Calculated properties

Formula  Symmetry  System  Theory  Remark  Result
barium thiosilicate  P21/m, #11  neutral barium vacancy (V_Ba) (11-fold site), 28-atom cell, μi = μi(pure element)  MACE-MPA-0 (machine-learned potential)  -  ΔEf 5.93 eV
MoAlNb2  Fm-3m, #225  -  PBEsol  -  V/N 16.4 Å^3/atom
CaFe2SiP  I4mm  (100) surface, 7.7 Å film  HSE06  -  net spin moment 1.00 Bohr magnetons per atom
AlCu2Co  -  thin (11-20)-oriented layer, ca. 8 Å thick  PBEsol  -  electronic density of states near the Fermi level (within about 0.2 eV) 0.741 states/eV per atom; spin polarisation near the Fermi level -37.91 %; largest atomic spin magnetic moment 1.424 μB
MgCaGe (001)  Pnma, #62  8.3 Å slab  PBEsol  -  surface formation energy 0.90 J/m^2
HfTeSe4  -  free-standing 2D crystal  optPBE-vdW  -  EA 4.77 eV
AsSCl  P3m1, #156  -  HSE06+D3(BJ)  -  elastic stiffness c33 36.00 GPa; elastic stiffness c44 10.82 GPa; ν (Hill average) 0.276
Pt7Ag5  C2/m  neutral Pt vacancy (next to 6 Ag and 6 Pt), 36-atom cell, Ag-rich  MS1  doubtful: it includes the strain energy of another functional's geometry  ΔEf 1.86 eV
PtLa2Ge3  Pmm2, #25  barium replacing lanthanum (Ba_La) (next to 10 Ge and 2 Pt), 1/8 substitution  r2SCAN+SOC  -  electronic density of states near the Fermi level (within about 0.4 eV) 0.410 states/eV per atom
NiCaAsN (100)  P4/nmm, #129  5.5 Å slab  rVV10  -  electronic density of states near the Fermi level (within about 0.2 eV) 0.371 states/eV per atom
NpSeO5  -  free-standing 2D crystal  PBEsol  -  ionisation energy 5.58 eV
GaIr4Y4  C2/m, #12  neutral antisite gallium on the iridium sublattice (Ga_Ir) (10-fold site), periodic cell with 27 atoms  optB88-vdW  -  electronic density of states near the Fermi level (within about 0.4 eV) 0.625 states/eV per atom